Simulation summary

crystal & space group & case & theory & remark & result \\
\hline
regular As-As bond with added NH near the interface of Al2O3 on As-terminated GaAs(001) & - & 1.0 Å beneath the top (001) surface of GaAs, As-terminated, in contact with Al$_2$O$_3$, interface 1 & HSE06 & one site in one model; one charge is only metastable; a lower structure may be missing; the passivant doesn't stay bonded at the defect; the defect moves or rebonds away from this site; this method missed its lab check & transition level above valence band of GaAs (+1/0) -0.92 eV \\
gas-phase abstraction Co(EtCp)2 + OH → Co(cyclo[C(CH2CH2)CHCHCHCH])(EtCp) + H2O & - & - & ωB97M-V//ωB97X-D3(BJ) & this method missed its lab check on transition metals' reaction enthalpies; a species has a lower, rearranged form & reaction enthalpy at 298 K -67.9 kJ/mol; Gibbs energy of reaction at 100 °C and 1 bar -74.8 kJ/mol; Gibbs energy of reaction at 200 °C and 1 bar -76.8 kJ/mol; Gibbs energy of reaction at 300 °C and 1 bar -78.9 kJ/mol; Gibbs energy of reaction at 400 °C and 1 bar -81.2 kJ/mol \\
the reaction AlHCl2* → AlCl2* + H* on Al-terminated D023-ZrAl3(110) & - & - & optB88-vdW//rev-vdW-DF2 & this method puts whole depositions too far uphill & reaction energy (each species adsorbed separately) 0.17 eV \\
silicon & #194 & hexagonal-diamond structure, in tension along [10-10], other stresses relaxed & r2SCAN & - & true tensile stress (at 1% tensile strain) 1.81 GPa; true tensile stress (at 2.5% tensile strain) 4.46 GPa; true tensile stress (at 5% tensile strain) 8.62 GPa; true tensile stress (at 7.5% tensile strain) 12.4 GPa; true tensile stress (at 10% tensile strain) 15.6 GPa; true tensile stress (at 12.5% tensile strain) 18.2 GPa \\
gas-phase MoH(O)$_2$Cl + AlH$_3$ ligand-exchange product complex before dissociation into MoH$_2$(O)$_2$ and AlH$_2$Cl & - & singlet spin state & ωB97X-D3(BJ) & - & Mo-Cl distance (bond that the reaction breaks) 2.40 Å; Mo-Cl Mayer bond order (bond that the reaction breaks) 0.74; Al-H distance (bond that the reaction breaks) 3.81 Å; Al-H Mayer bond order (bond that the reaction breaks) 0.00; Mo-H distance (bond that the reaction forms) 1.68 Å; Mo-H Mayer bond order (bond that the reaction forms) 0.87 \\
CH$_3$F* scission to CH$_3$* + F* on Si-terminated ZrSi$_2$ (021) (axis convention c < a < b) & - & - & optB88-vdW//rev-vdW-DF2 & not checked against measurements & reaction energy (each species adsorbed separately) -2.62 eV \\
one F atom replacing one O atom in amorphous In-Zn oxide (In:Zn atomic ratio 1:2) & - & in place of an O atom that was bonded to Zn at 1.96 and 2.03 Å and In at 2.06 and 2.46 Å, Fermi level at the bottom of the conduction band, with 1/2 F$_2$ and 1/2 O$_2$ as references & HSE06 (relaxed in HSE06) & a learned potential made the glass; not checked against measurements; one site in one model & formation energy (charge +1) -1.82 eV \\
gaseous Te(NMe2)2 & - & name: bis(dimethylamido)tellurium & binary-encounter-Bethe (BEB) theory on G0W0 levels//ωB97X-D3(BJ) & not checked against measurements & total electron-impact ionization cross section at 50 eV 22.2 Å²; total electron-impact ionization cross section at 70 eV 23.0 Å²; total electron-impact ionization cross section at 100 eV 21.9 Å²; total electron-impact ionization cross section at 200 eV 17.0 Å²; total electron-impact ionization cross section at 500 eV 9.76 Å²; total electron-impact ionization cross section at 1000 eV 5.87 Å² \\
subsurface F interstitial in TiSi(210) (Si/Ti termination) & - & axes b < c < a, the most weakly bound atom of an adsorbed layer of 10.3 F atoms/nm² (10 per cell), with the others left on the surface, most stable site up to 2.15 Å deep & rev-vdW-DF2 & metastable, as a structure with a displaced host atom lies over 1 eV lower & vibrational frequency of F in the fixed host (lowest of three modes) 290 cm⁻¹; vibrational frequency of F in the fixed host (middle of three modes) 320 cm⁻¹; vibrational frequency of F in the fixed host (highest of three modes) 392 cm⁻¹ \\
rutile TiO2 & P42/mnm & Ir on Ti's site, net spin 1 μB at charge 0 and 0 μB at charge -1 & HSE06 & depends on the cell's size & transition level above valence band (0/-1) 1.88 eV; transition level below conduction band (0/-1) 1.54 eV \\
first transition state in the aqueous cleavage of the Hf-O bond of Hf(OSiH3)2(OH)-OSiH3 (a cluster model of a silicate of Hf) by F⁻ & - & 3 further explicit waters, etchant at 1 mol/L, a path on which the metal first binds the new group; at this point: Hf-F forms & ωB97M-V/SMD//B3LYP-D4 & - & Hf-O Wiberg bond order (bond to the leaving group) 0.73; intrinsic atomic orbital charge on the central Hf 1.67 e; intrinsic atomic orbital charge on the leaving O -0.96 e; Hf-F Wiberg bond order (forming bond) 0.14 \\
InGaZnO$_4$ (space group R3m) doped with 1.4×10²¹ cm⁻³ As on 11.1% of the Zn sites & - & crystal whose Ga and Zn sit in distinct layers, charge-neutral dopants in a periodic supercell, lattice of the undoped host from r2SCAN, local symmetry 1, spin-orbit omitted & TASK on r2SCAN geometries & not checked against measurements; another form is close in energy, and other methods may prefer it & Fermi level above the conduction band edge (undoped host with as many electrons in jellium) 1.261 eV \\
HZO & #7 & La$_\text{Zr}$–W$_\text{Hf}$ center, polar orthorhombic phase, Hf and Zr in alternate (001) planes, charge 0, spin 1/2, about C1 symmetry, nucleus: La with 8 O at 2.29 to 2.89 Å, part of the defect, 3.74 Å from the atom with the most spin & r2SCAN on HSE06 geometries & - & net spin on the atom (in its Voronoi cell) 0.001 electrons \\
reaction NiCp2* → Ni(Cp)* + (Cp)* on Ni/Si-terminated NiSi(111) precovered with 3.9 I per nm² & - & supercell area of 1.54 nm² & harmonic transition-state theory on RPBE//rev-vdW-DF2 & the layer rearranges into a higher form than its reference, and a lower one may exist; any barrier to entering the layer is left out; DFT didn't follow the whole path; may be too fast, as any rise to the separated fragments isn't counted & log10 of the reaction probability per collision from the gas (300 °C, if the layer doesn't block it) -25.3 \\
gallium zinc oxide (amorphous, 1 Ga per 2 Zn) & - & Zn atom (neighbours O at 1.94, 1.97, 1.99 and 2.02 Å; nearest metal Zn at 2.72 Å; 4.17 Å from the defect) at an O vacancy with one H 2.1 Å away (charge 0; as H on metal; the missing O was bonded to 1 Ga and 3 Zn; the metals nearest to the vacant site are Ga at 1.7 Å, Zn at 2.1 Å, Zn at 2.4 Å, Zn at 2.4 Å and Zn at 3.3 Å) & LAK on r2SCAN geometries & a learned potential made the glass; it may ionize in a larger cell; this form is never the stable one in HSE06 & net s spin on the atom (in its PAW sphere) 0.006 electrons; net p spin on the atom (in its PAW sphere) 0.004 electrons; net d spin on the atom (in its PAW sphere) 0.001 electrons \\
the gas-phase dissociative ionization e⁻ + CrO2(OiPr)2 → CrO(OiPr)2⁺ + O + 2 e⁻ & - & - & ωB97M-V//ωB97X-D3(BJ) & not checked against measurements; the double hybrid and the other functionals disagree & thermochemical threshold energy at 0 K 12.26 eV \\
hydroxylated wurtzite ZnO(0001), with 5.6 bridging OH per nm² & - & O atom (bonded to C, and to Zn of the surface; accepting an H bond from O) of intact adsorbed HCOOH, coverage 0.92 per nm² & r2SCAN ΔSCF on r2SCAN+rVV10 geometries & the slab has an unscreened polarization field; at best metastable, as a reacted form is lower; a bond of the surface opens & final-state (screening) part of the O 1s shift (relative to the substrate's own line) 1.31 eV \\
amorphous indium gallium zinc oxide with an atomic ratio of In:Ga:Zn = 2:1:3 & - & O atom (bonded to 2 In, 1 Ga and 1 Zn at 1.88 to 2.26 Å), melt-quench model no. 5, without defects & HSE06 on r2SCAN geometries & such values missed their lab check; a learned potential made the glass; the sign means little, as η is near 1 & quadrupole coupling C_Q of ¹⁷O -1.97 MHz \\
FeF$_3$(01-12) slab at its fivefold-coordinated site & - & reaction Fe(CH3)* + 2 F* → Fe vacancy + FeF2(CH3)(g) at a top Fe atom (originally bonded to 5 F), 1.33 nm² supercell & HSE06-D3(BJ)//r2SCAN+rVV10 & not checked against measurements; its electronic state is in doubt & desorption energy of the etch product 3.97 eV \\
ruthenium interstitial in amorphous Sc$_2$O$_3$ & - & charge q = 0, average of all cells & r2SCAN+rVV10 on r2SCAN geometries & not checked against measurements; a learned potential made the glass & barrier to migrate 10 Å from its lowest site 2.31 eV \\
wurtzite aluminum nitride & - & S$_\text{N}$–v$_\text{N}$ center, charge +1, spin 1/2, about C1 symmetry, nucleus: Al with 2 N at 1.87 to 1.88 Å and 1 S at 2.27 Å, with the most spin & PBEsol on HSE06 geometries & - & quadrupole coupling eQVzz/h of ²⁷Al 9.43 MHz; net spin on the atom (in its Voronoi cell) 0.200 electrons \\
In/Cl co-substituted anatase TiO$_2$ with 1 In on the Ti sublattice and 1 Cl on the O sublattice per 16 f.u. & - & lowest-energy config. found, stress = 0, SG Pm, ideal anatase axes a ≤ b & LDA & the same calculation in r2SCAN+rVV10 missed its lab check; the cell is polar, so this may be a frozen ferroelectric's response & soft-mode frequency along a 51 cm-1; soft-mode frequency along b 130 cm-1; soft-mode frequency along c 317 cm-1; soft-mode share of the ionic permittivity along a 0.27; soft-mode share of the ionic permittivity along b 0.12; soft-mode share of the ionic permittivity along c 0.12 \\
Cl_O in amorphous In-Ga-Zn-O (In:Ga:Zn = 3:1:1) & - & at an O site with original In–O bond lengths of 2.10, 2.18, 2.23 and 2.40 Å & r2SCAN & a learned potential made the glass; not checked against measurements; one site in one model; includes a lasting rearrangement of the glass & reaction energy of filling the O vacancy (negative if favourable) (from ½Cl2, charge +2 when empty and +1 when filled, Fermi level at the conduction band minimum) -2.48 eV \\
Σ11 (113)[1-10] symmetric tilt grain boundary in L1₂ Al$_3$Sc with Mo at the Sc site & - & 0.9 solutes per nm² of boundary & LAK + Landauer transport & the same calculation in r2SCAN missed its lab check on pure metals' clean boundaries; may not be converged & specific resistance added to the clean boundary's 0.020 fΩ m²; specific resistance 1.79 fΩ m²; mean electron reflection probability 50.6 %; Landauer conductance per area 0.2821 ×10¹⁵ S/m² \\
the third transition state in the aqueous cleavage of the Si-O bond of Si(OH)3-OH by HF2⁻ & - & 6 further explicit waters, etchant at 1 mol/L, associative path; at this point: Si-O breaks & ωB97M-V/SMD//B3LYP-D4 & - & Si-O Wiberg bond order (bond to the leaving group) 0.22; intrinsic atomic orbital charge on the central Si 1.94 e; intrinsic atomic orbital charge on the leaving O -0.76 e \\
HfO$_2$ (amorphous, 6.7 surface OH per nm²) & - & Cl atom (bonded to Si, and to Hf of the surface; one of 2 alike) of intact adsorbed SiMe2Cl2, surface coverage 0.84 nm⁻² & r2SCAN ΔSCF on r2SCAN+rVV10 geometries & its lab check passed, but had no case like this; one small patch, and a learned potential made the glass; at best metastable, as a reacted form is lower; a bond of the surface opens & core-level Cl 2p3/2 binding energy (from the vacuum level of the adsorbate-free surface, calibrated to one measured line) 202.93 eV \\
the reaction BBr2* → BBr* + Br* on W(110) & - & - & rev-vdW-DF2 & not checked against measurements & reaction energy (each species adsorbed separately) -1.15 eV \\
amorphous indium gallium zinc oxide with an atomic ratio of In:Ga:Zn = 2:1:1 & - & O atom (bonded to 1 In, 1 Ga and 2 Zn; 3.04 Å from the defect) at an O vacancy holding one H (charge -1; as H on metal; the missing O was bonded to 1 Ga and 2 Zn; nearest metals Zn at 1.6 Å, Ga at 1.6 Å, Zn at 2.6 Å, Zn at 2.7 Å and Zn at 3.4 Å) & r2SCAN & such values missed their lab check; a learned potential made the glass; it may ionize in a larger cell; metals trap two of the electrons, and in HSE06 such forms are almost never as stable as charge +1 & quadrupole coupling C_Q of ¹⁷O 2.13 MHz; field-gradient asymmetry η 0.41 \\
germanium interstitial in amorphous AlN & - & charge state +2, averaged over the lowest-energy site in each cell & r2SCAN & a learned potential made the glass & Bader charge of Ge 0.84 e; net spin moment 0.0 μB \\
short-circuited Ru(0001)/wurtzite AlN(0001)/Ru(0001) capacitor & - & 8 cation planes thick, hcp Ru strained to fit the film, abrupt single-domain model, with 1/3 N added for each outermost cation at its top interface, at the top electrode & LDA on r2SCAN+rVV10 geometries & the same calculation in r2SCAN+rVV10 missed its lab check; includes any change in the interface's bonding & change in the electron barrier on polarization switching (pointing away from the electrode minus toward it) -0.45 eV \\
NH$_2$NH on CH$_2$CHCH$_2$-precovered Ir(111) (2.9 CH$_2$CHCH$_2$/nm²) & - & supercell area of 1.03 nm² & rev-vdW-DF2 & this method missed its lab check on clean surfaces; the layer rearranges into a higher form than its reference, and a lower one may exist & formation energy (against NH3(g) and H2(g)) 0.86 eV; change in adsorption energy from the clean surface (positive if weaker) 0.52 eV \\
SiO2 on Si3N4 & - & Si atom (bonded to 1 O at 1.61 Å and 3 N at 1.69 to 1.82 Å; bonded to the added O; 2.3 Å into the amorphous Si3N4 from the interface) at interstitial O (charge -2; 2.6 Å into the amorphous Si3N4 from the interface) in a stack & r2SCAN ΔSCF on HSE06 geometries & atoms' shifts narrowly missed their lab check; one small model of the interface; the frozen core made Si's shifts 12% too large in test molecules & core-level Si 2p binding-energy shift (relative to the mean line inside the amorphous Si3N4 without the defect) -0.47 eV \\